Simulation summary

DFT (PBE) predicts that monoclinic SnCdGe2O7 in C2, #5 has a calculated bandgap energy of 2.0 eV.

DFT (PBEsol) predicts that a N-for-O substitution (NO) (next to 3 Ga) in monoclinic AlGaO3 in Cm, #8 (16.7% N substitution) has a total magnetic moment per cell of 1 μB and a highest spin magnetic moment among all atomic sites of 0.548 μB.